Computed values

ordered Sc0.5Ga0.5N (R-3m) (biaxially strained by +1% in the (0001) plane) was studied in DFT (PBEsol), where its static dielectric constant κ equals 49.6. Within DFT (PBEsol), altaite (PbTe) (+1% biaxial (001) strain at constant perpendicular cell length) is found to have a calculated direct gap Eg,dir of 0.687 eV. Experiment gives unstrained PbTe (rocksalt, Fm-3m) a smallest direct gap of 0.32 eV (300 K, direct). TaNbIr2 (P4/mmm) (-0.8% biaxial strain in the (001) plane) was studied in DFT (PBEsol), where its lowest q = 0 optical phonon frequency ν_opt (minus sign if imaginary) equals 93.16 cm-1. Within DFT (PBEsol), RuWO5 (Amm2) (remark: without LO-TO splitting) is found to have a highest optical phonon frequency at Γ of 902 cm-1.